Computed values

According to HSE, a substitutional Tc impurity at the Ga site in 3C-gallium phosphide (charge -1, spin 1/2, about C3v symmetry, nucleus: P with 4 Ga at 2.35 to 2.37 Å, 6.02 Å from the atom with the most spin, mean of 3 alike) (remark: the isotropic part lacks core polarization) has an isotropic hfcc a(³¹P) of 75.3 MHz and a b(³¹P) (A∥ = a + 2b) of 5.19 MHz.